First-principles data

According to r2SCAN+rVV10, W2Cr2CN3 (P-6m2) has a density of states within about 0.4 eV of the Fermi energy of 0.549 states/eV per atom.